AgCuHgGeTe4 [I-4], Cd_Hg defect, 1 in 5 / vdW-DF-C09 / theoretical gap between filled and empty levels 0.000 eV
In4Se3S [P3m1], Br substituting for Se (site 3 of 3), 8.33% Br / r²SCAN+D3(BJ) (remark: doubtful: the moment doesn't fit the electron count, so bands are partly filled on this k-mesh) / net spin moment of the cell 0.556 μB / largest spin moment on one atom 0.036 μB
HfZrAg2, (110) film, about 7 Å thick / r²SCAN / work function 4.18 eV
tetradymite-type Bi2Te2Se [R-3m], Br_Te defect, 1 in 14 / HSE06+D3(BJ) / substitution energy -0.19 eV
TiSiSb [P4/nmm] / GGA-PBEsol / formation energy -0.57 eV/atom
Hf4Ta4Mn7Ru [P-43m] / GGA-PBEsol / volume 14.6 Å³/atom
Y5Ir4Ni [P4/mmm], (110) surface, 4.7 Å film / r²SCAN / mean distance to the nearest neighbour 2.729 Å / distance between the film's outermost nuclei 2.568 Å / shortest distance between two atoms 2.539 Å
Ta2IrGa3 [P63/mmc], Va_Ir[0] defect, 36-atom cell, from the pure elements / N12 (remark: doubtful: it includes the strain energy of another functional's geometry) / formation energy 2.17 eV
In3AsSb2 [Cm], neutral In-on-As antisite (5-fold site), 24-atom cell, from the pure elements / PET-OMat-S (machine-learned potential) / formation energy 0.16 eV
TaNb3Mo [P-1] / MACE-MPA-0 (machine-learned potential) / shear modulus (Hill average) 35.03 GPa / Young's modulus (Hill average) 99.32 GPa / Poisson's ratio (Hill average) 0.417 / longitudinal speed of sound in a polycrystal 4.865 km/s / transverse speed of sound in a polycrystal 1.831 km/s / elastic Debye temperature 237.5 K
Mg2ScZn [P4mm], Zn_Mg[0] defect (12-fold site), 32-atom cell, from the pure elements / MS-PBEl (remark: doubtful: it includes the strain energy of another functional's geometry) / formation energy -0.21 eV
ZrSnTeS3, P_S defect (site 1 of 3) in a sheet, 1 in 18 / PET-MAD-S 1.6 (machine-learned potential) / substitution energy 2.19 eV